Relaxed structures from a DFT study of P on C's site next to vanadium (V, which isn't a vacancy) on Si's site in SiC (P63mc)

They can include metastable forms and reference structures, such as a clean host or a free molecule. Learned potentials proposed many of the starting structures, and made any amorphous part.

A periodic cell (C199PSi199V, net moment 2 μB), relaxed in r2SCAN:
400
Lattice="15.3893 0 0 -7.6947 13.3275 0 0 0 20.1545" pbc="T T T"
Si -0.001 0 -0.001
Si 3.076 0 -0.001
Si 6.155 0.001 0.002
Si 9.233 0.001 0.002
Si 12.312 0 -0.001
Si -1.539 2.666 0
Si 1.537 2.666 0
Si 4.617 2.665 0.002
Si 7.694 2.666 0.002
Si 10.771 2.665 0.002
Si -3.077 5.332 0.002
Si 0 5.332 0.001
Si 3.076 5.332 0.002
Si 6.156 5.331 0.002
Si 9.232 5.331 0.002
Si -4.616 7.998 0
Si -1.539 7.997 0.001
Si 1.538 7.997 0.001
Si 4.615 7.997 0
Si 7.694 7.998 -0.001
Si -6.156 10.662 -0.001
Si -3.078 10.661 0
Si -0.001 10.661 0.002
Si 3.077 10.661 0
Si 6.155 10.662 -0.001
C -0.001 0 1.887
C 3.076 -0.001 1.884
C 6.155 0.002 1.891
C 9.233 0.002 1.891
C 12.312 0 1.884
C -1.539 2.666 1.887
C 1.537 2.666 1.887
C 4.618 2.665 1.891
C 7.694 2.666 1.89
C 10.771 2.665 1.891
C -3.077 5.332 1.889
C -0.001 5.332 1.889
C 3.076 5.332 1.889
C 6.156 5.331 1.891
C 9.232 5.331 1.891
C -4.616 7.997 1.887
C -1.539 7.997 1.889
C 1.538 7.997 1.889
C 4.615 7.998 1.887
C 7.694 7.999 1.884
C -6.156 10.663 1.887
C -3.079 10.661 1.887
C -0.001 10.661 1.889
C 3.077 10.661 1.887
C 6.155 10.663 1.887
Si -0.001 1.777 2.517
Si 3.075 1.776 2.515
Si 6.159 1.779 2.525
Si 9.23 1.779 2.525
Si 12.313 1.776 2.515
Si -1.539 4.443 2.519
Si 1.538 4.443 2.519
Si 4.615 4.444 2.518
Si 7.694 4.439 2.525
Si 10.773 4.444 2.518
Si -3.078 7.109 2.519
Si -0.001 7.108 2.52
Si 3.077 7.109 2.519
Si 6.156 7.111 2.515
Si 9.233 7.111 2.515
Si -4.618 9.774 2.517
Si -1.54 9.774 2.519
Si 1.539 9.774 2.519
Si 4.617 9.774 2.517
Si 7.694 9.775 2.517
Si -6.157 12.439 2.517
Si -3.081 12.438 2.515
Si 0 12.438 2.518
Si 3.08 12.438 2.514
Si 6.156 12.439 2.517
C -0.001 1.776 4.411
C 3.072 1.774 4.405
C 6.159 1.78 4.426
C 9.229 1.78 4.426
C 12.316 1.774 4.405
C -1.539 4.442 4.414
C 1.538 4.442 4.414
C 4.615 4.444 4.41
C 7.694 4.439 4.426
C 10.774 4.444 4.41
C -3.079 7.109 4.414
C -0.001 7.108 4.415
C 3.078 7.109 4.414
C 6.156 7.115 4.405
C 9.233 7.115 4.405
C -4.619 9.775 4.411
C -1.54 9.774 4.414
C 1.539 9.774 4.414
C 4.618 9.775 4.411
C 7.694 9.776 4.412
C -6.158 12.439 4.412
C -3.084 12.437 4.405
C -0.001 12.438 4.41
C 3.083 12.437 4.405
C 6.157 12.439 4.412
Si -0.001 0 5.036
Si 3.075 -0.001 5.034
Si 12.313 -0.001 5.034
Si -1.538 2.664 5.034
Si 1.537 2.664 5.034
Si 4.607 2.663 5.026
Si 10.782 2.663 5.026
Si -3.078 5.332 5.038
Si -0.001 5.331 5.038
Si 3.077 5.332 5.038
Si 6.153 5.341 5.026
Si 9.235 5.341 5.026
Si -4.618 7.999 5.034
Si -1.54 7.997 5.038
Si 1.539 7.997 5.038
Si 4.617 7.999 5.034
Si 7.694 8 5.034
Si -6.157 10.663 5.036
Si -3.081 10.662 5.034
Si -0.001 10.662 5.038
Si 3.08 10.662 5.034
Si 6.156 10.663 5.036
Si -1.547 13.321 5.026
Si 1.546 13.321 5.026
Si 7.694 2.666 5.075
C -0.001 -0.001 6.925
C 3.074 -0.001 6.924
C 12.314 -0.001 6.924
C -1.534 2.664 6.922
C 1.533 2.664 6.922
C 4.593 2.658 6.901
C 10.796 2.658 6.901
C -3.077 5.332 6.927
C -0.001 5.331 6.926
C 3.076 5.332 6.927
C 6.15 5.356 6.901
C 9.238 5.356 6.901
C -4.617 8.003 6.922
C -1.54 7.997 6.926
C 1.538 7.997 6.926
C 4.616 8.003 6.922
C 7.694 8 6.924
C -6.157 10.663 6.925
C -3.083 10.659 6.922
C -0.001 10.661 6.927
C 3.082 10.659 6.922
C 6.156 10.663 6.925
C -1.558 13.311 6.901
C 1.557 13.311 6.901
C 7.694 2.666 7.013
Si 7.694 0.803 7.536
Si 4.615 0.888 7.55
Si 10.774 0.888 7.55
Si 6.081 3.597 7.536
Si 9.307 3.597 7.536
Si 7.694 6.222 7.55
Si 1.537 0.888 7.555
Si 13.851 0.888 7.555
Si -0.001 3.553 7.555
Si 3.065 3.553 7.556
Si 12.323 3.553 7.556
Si -1.539 6.22 7.557
Si 1.538 6.22 7.557
Si 4.612 6.231 7.556
Si 10.777 6.231 7.556
Si -3.079 8.886 7.555
Si -0.001 8.884 7.557
Si 3.078 8.886 7.555
Si 6.155 8.887 7.555
Si 9.233 8.887 7.555
Si -4.619 11.55 7.555
Si -1.547 11.541 7.556
Si 1.546 11.541 7.556
Si 4.618 11.55 7.555
Si 7.694 11.551 7.556
C 7.694 0.676 9.374
C -0.001 3.556 9.45
C 5.971 3.661 9.374
C 9.417 3.661 9.374
C -3.077 8.885 9.45
C 3.076 8.885 9.45
C 1.535 0.887 9.453
C 4.616 0.889 9.45
C 10.772 0.889 9.45
C 13.853 0.887 9.453
V 7.694 2.666 9.482
C 3.041 3.553 9.452
C 12.347 3.553 9.452
C -1.536 6.222 9.453
C 1.535 6.222 9.453
C 7.694 6.22 9.45
C 4.599 6.252 9.452
C 10.789 6.252 9.452
C -0.001 8.882 9.453
C 6.155 8.889 9.453
C 9.233 8.889 9.453
C -4.62 11.549 9.453
C -1.559 11.52 9.452
C 1.558 11.52 9.452
C 4.619 11.549 9.453
C 7.694 11.551 9.453
Si 3.075 -0.001 10.074
Si 12.313 -0.001 10.074
Si -1.525 2.665 10.075
Si 1.524 2.665 10.075
Si 4.584 2.675 10.07
Si 10.804 2.675 10.07
Si -3.074 5.334 10.071
Si -0.001 5.332 10.074
Si 3.073 5.334 10.072
Si 6.131 5.354 10.07
Si 9.257 5.354 10.07
Si -4.611 8.01 10.075
Si -1.539 7.997 10.074
Si 1.538 7.997 10.074
Si 4.61 8.01 10.075
Si 7.694 7.999 10.074
Si -6.158 10.663 10.076
Si -3.086 10.65 10.075
Si -0.001 10.658 10.071
Si 3.085 10.65 10.075
Si 6.157 10.663 10.076
Si -7.695 13.326 10.076
Si -1.547 13.296 10.07
Si 1.546 13.296 10.07
P 7.694 2.666 11.759
C -0.001 0 11.967
C -1.522 2.666 11.967
C 1.521 2.666 11.967
C 4.561 2.667 11.969
C 10.828 2.667 11.969
C -3.075 5.333 11.966
C -0.001 5.333 11.965
C 3.074 5.333 11.966
C 6.127 5.379 11.97
C 9.262 5.379 11.969
C -4.608 8.012 11.967
C -1.538 7.996 11.965
C 1.537 7.996 11.965
C 4.607 8.012 11.967
C 7.694 8.005 11.968
C -3.087 10.647 11.967
C 3.086 10.647 11.967
C -6.157 10.663 11.967
C -0.001 10.659 11.966
C 6.156 10.663 11.967
C -4.624 13.324 11.968
C -1.567 13.279 11.969
C 1.565 13.279 11.969
C 4.623 13.324 11.968
Si 5.992 1.683 12.644
Si 9.396 1.683 12.644
Si -0.001 1.776 12.6
Si 3.04 1.776 12.599
Si 12.348 1.776 12.599
Si -1.536 4.444 12.596
Si 1.535 4.444 12.596
Si 4.607 4.448 12.604
Si 10.781 4.448 12.604
Si 7.694 4.631 12.644
Si -3.076 7.111 12.596
Si -0.001 7.108 12.595
Si 3.075 7.111 12.596
Si 6.138 7.141 12.599
Si 9.25 7.141 12.599
Si -4.619 9.775 12.6
Si -1.541 9.77 12.596
Si 1.54 9.77 12.596
Si 4.618 9.775 12.6
Si 7.694 9.779 12.597
Si -6.161 12.437 12.597
Si -3.098 12.408 12.599
Si -0.001 12.429 12.604
Si 3.097 12.408 12.599
Si 6.159 12.437 12.597
C -0.001 1.776 14.496
C 3.069 1.776 14.497
C 6.134 1.765 14.515
C 9.255 1.765 14.515
C 12.319 1.776 14.497
C -1.539 4.443 14.493
C 1.538 4.443 14.493
C 4.616 4.443 14.5
C 10.772 4.443 14.5
C 7.694 4.468 14.515
C -3.078 7.109 14.493
C -0.001 7.108 14.492
C 3.077 7.109 14.493
C 6.153 7.116 14.497
C 9.236 7.116 14.497
C -4.618 9.775 14.496
C -1.54 9.774 14.493
C 1.539 9.774 14.493
C 4.617 9.774 14.496
C 7.694 9.776 14.494
C -6.158 12.438 14.494
C -3.084 12.433 14.497
C -0.001 12.44 14.5
C 3.083 12.433 14.497
C 6.157 12.438 14.494
Si -0.001 0 15.118
Si -1.535 2.667 15.12
Si 1.534 2.667 15.12
Si 4.602 2.668 15.131
Si 7.694 2.666 15.097
Si 10.787 2.668 15.131
Si -3.075 5.333 15.118
Si -0.001 5.332 15.116
Si 3.074 5.333 15.118
Si 6.146 5.343 15.131
Si 9.242 5.343 15.131
Si -4.615 8 15.12
Si -1.539 7.997 15.116
Si 1.538 7.997 15.116
Si 4.614 8 15.12
Si 7.694 8.002 15.119
Si -6.157 10.663 15.118
Si -3.08 10.659 15.12
Si -0.001 10.659 15.118
Si 3.079 10.658 15.12
Si 6.156 10.663 15.118
Si -4.622 13.325 15.119
Si -1.545 13.314 15.131
Si 1.544 13.314 15.131
Si 4.62 13.325 15.119
C -0.001 0 17.006
C 3.077 0 17.007
C 12.312 0 17.007
C -1.539 2.667 17.008
C 1.537 2.667 17.008
C 4.612 2.667 17.014
C 7.694 2.666 16.993
C 10.776 2.667 17.014
C -3.077 5.332 17.008
C -0.001 5.332 17.006
C 3.076 5.332 17.008
C 6.152 5.334 17.014
C 9.236 5.334 17.014
C -4.616 7.997 17.008
C -1.539 7.997 17.006
C 1.538 7.997 17.006
C 4.615 7.997 17.008
C 7.694 7.998 17.007
C -6.156 10.663 17.006
C -3.078 10.661 17.008
C -0.001 10.661 17.008
C 3.077 10.661 17.008
C 6.155 10.663 17.006
C -1.541 13.324 17.014
C 1.54 13.324 17.014
Si 1.537 0.889 17.637
Si 4.614 0.888 17.64
Si 7.694 0.889 17.636
Si 10.774 0.888 17.64
Si 13.851 0.889 17.637
Si -0.001 3.556 17.638
Si 3.074 3.556 17.642
Si 6.155 3.554 17.636
Si 9.233 3.554 17.636
Si 12.314 3.556 17.642
Si -1.538 6.221 17.637
Si 1.537 6.221 17.637
Si 4.613 6.221 17.642
Si 7.694 6.222 17.64
Si 10.775 6.221 17.642
Si -3.077 8.885 17.638
Si -0.001 8.884 17.637
Si 3.076 8.885 17.638
Si 6.154 8.886 17.637
Si 9.234 8.886 17.637
Si -4.618 11.55 17.637
Si -1.539 11.548 17.642
Si 1.538 11.548 17.642
Si 4.617 11.55 17.637
Si 7.694 11.551 17.637
C 1.538 0.889 19.531
C 4.616 0.889 19.533
C 7.694 0.89 19.531
C 10.772 0.889 19.533
C 13.85 0.889 19.531
C -0.001 3.556 19.532
C 3.077 3.555 19.535
C 6.156 3.554 19.531
C 9.232 3.554 19.531
C 12.311 3.555 19.535
C -1.539 6.22 19.532
C 1.538 6.22 19.532
C 4.616 6.22 19.535
C 7.694 6.22 19.533
C 10.773 6.22 19.535
C -3.077 8.885 19.532
C -0.001 8.885 19.532
C 3.076 8.885 19.532
C 6.155 8.886 19.531
C 9.234 8.886 19.531
C -4.617 11.55 19.531
C -1.539 11.55 19.535
C 1.538 11.55 19.535
C 4.616 11.55 19.531
C 7.694 11.551 19.531
